crystal & system & method & remark & result \\
\hline
amorphous InGaZnO4 & O atom (neighbours Ga at 1.89 Å (which has 4 O), Zn at 2.00 Å (4 O), Zn at 2.12 Å (4 O), Zn at 2.13 Å (4 O); 2.41 Å from the defect) at an O vacancy (charge 0; the missing O was bonded to 1 In and 3 Zn; nearest metals In at 1.5 Å, Zn at 2.0 Å, Zn at 2.1 Å, Zn at 2.2 Å and Ga at 3.9 Å) & HSE06 on r²SCAN geometries & such values missed their lab check; a learned potential made the glass & NQCC C_Q for ¹⁷O 1.36 MHz; η$_{Q}$ 0.83 \\
amorphous phase of In-Ga-Zn-O with 5:1:6 cation stoichiometry & O atom (bonded to 2 In, 1 Ga and 1 Zn at 1.93 to 2.20 Å), pristine, quenched model 1 & HSE06 on r²SCAN geometries & such values missed their lab check; a learned potential made the glass & NQCC C_Q for ¹⁷O 1.94 MHz \\
amorphous phase of In-Ga-Zn-O with 10:1:1 cation stoichiometry & O atom (bonded to 3 In; 3.90 Å from the defect) at interstitial H (charge -1; as H on metal; nearest metals In at 1.9 Å, In at 1.9 Å, In at 2.4 Å, Zn at 2.7 Å and In at 3.0 Å) & HSE06 on r²SCAN geometries & such values missed their lab check; a learned potential made the glass; usually not the lowest form at this charge; the sign means little, as η is near 1 & NQCC C_Q for ¹⁷O 2.81 MHz \\
amorphous ternary oxide containing gallium and zinc in a mole ratio of 1 to 2 & O atom (bonded to 4 Zn; 3.62 Å from the defect) at interstitial H (charge -1; as H on metal; nearest metals Zn at 1.6 Å, Zn at 1.7 Å, Zn at 2.9 Å, Ga at 3.0 Å and Zn at 3.2 Å) & LAK on r²SCAN geometries & such values missed their lab check; a learned potential made the glass; usually not the lowest form at this charge & NQCC C_Q for ¹⁷O 1.30 MHz \\
amorphous In-Ga-Zn oxide (In:Ga:Zn = 1:3:6) & O atom (bonded to 2 Ga and 2 Zn at 1.85 to 2.16 Å), defect-free, quenched sample 3 & r²SCAN with semicore states & such values missed their lab check; a learned potential made the glass & NQCC C_Q for ¹⁷O 3.79 MHz \\
amorphous ternary oxide containing indium and gallium in a mole ratio of 1 to 1 & O atom (bonded to 3 Ga at 1.83 to 1.96 Å), pristine, quenched model 3 & LAK on r²SCAN geometries & such values missed their lab check; a learned potential made the glass & NQCC C_Q for ¹⁷O 5.57 MHz \\
amorphous phase of In-Ga-Zn-O with 4:2:3 cation stoichiometry & O atom (bonded to 1 In and 3 Zn at 1.89 to 2.14 Å), pristine, quenched model 4 & HSE06 on r²SCAN geometries & such values missed their lab check; a learned potential made the glass & NQCC C_Q for ¹⁷O -2.12 MHz \\
amorphous In-Ga oxide (In:Ga = 3:1) & O atom (bonded to 3 In; to 4 In without the defect; 3.43 Å from the defect) at an O vacancy (charge 0; the missing O was bonded to 1 In and 2 Ga; nearest metals Ga at 1.5 Å, In at 1.9 Å, Ga at 2.4 Å, Ga at 2.7 Å and Ga at 3.5 Å) & r²SCAN & such values missed their lab check; a learned potential made the glass & NQCC C_Q for ¹⁷O 2.99 MHz; η$_{Q}$ 0.14 \\